First-principles data

Within PBEsol on HSE06 geometries, Zn(Ga)-Sn(Ga) in monoclinic gallium sesquioxide (charge +1, spin 1/2, on the Ga site with 4 O at a mean 1.84 Å and the Ga site with 6 O at a mean 2.00 Å, about Cs symmetry, nucleus: Ga with 4 O at 1.83 to 1.87 Å, 4.44 Å from the atom with the most spin, mean of 2 alike) (remark: the isotropic part lacks core polarization) is found to have an isotropic ⁶⁹Ga hyperfine coupling a of -4.88 MHz and an axial ⁶⁹Ga hyperfine coupling b (A∥ = a + 2b) of 0.63 MHz.

Within rev-vdW-DF2, gaseous Ti2(C8H13O3)2(OiPr)6 (C8H13O3 has SMILES CC([O-])=CC(=O)OC(C)(C)C) (from the crystal with space group P-1, 2 formula units per primitive cell, hypothetical packing copied from the Zr analogue) is found to have a dipole moment of 0.70 D, a mean Ti-O bond length of 1.984 Å and a mean bridged Ti-Ti distance of 3.215 Å.